{"formula": "a free-standing (101) film of 6 cation layers cut from polar orthorhombic (Pca21) Hf0.5Zr0.5O2", "case": "polar axis c, Hf and Zr in alternate planes, with 3 H2O taken up on each face and 1 × (H⁺ taken off on the positive face and H⁺ added on the negative face) per 37 Å² cell", "xc": "r2SCAN+rVV10", "remark": "not checked against measurements; sensitive to the arrangement of H", "vacuum level on the side the polarization points toward minus that on the opposite side [eV]": 1.25, "change in ionization potential relative to the bare film (from the bulk VBM, averaged over both surfaces) [eV]": -0.83}
{"formula": "polar o-phase (Pca21) HfO₂ (111) film with 5 layers of metal ions and vacuum on both sides", "case": "polar axis ∥ c, 1×2 cell (90 Å²), OH⁻ adsorption on the (+) face and H⁺ adsorption on the (−) face, 1 each per cell", "xc": "LDA on r2SCAN+rVV10 geometries", "remark": "not checked against measurements; sensitive to the arrangement of H", "vacuum level on the side the polarization points toward minus that on the opposite side [eV]": -0.83}
{"formula": "a free-standing (101) film of 8 cation layers cut from polar orthorhombic (Pca21) ZrO2", "case": "polar axis c, with 3 × (O replaced by NH) on each face per 37 Å² cell, faces named by its polarization as cut", "xc": "PBEsol on r2SCAN+rVV10 geometries", "remark": "not checked against measurements; the film left that phase as it relaxed, and what it became depends on the search; sensitive to the arrangement of H", "vacuum level on the side the polarization points toward minus that on the opposite side [eV]": 0.00}